Computed values

Calculations on GaB5N3P3 (P3m1) (at a pressure of 3 GPa) with r2SCAN+D3(BJ) yield a volume of 10 Å³/atom.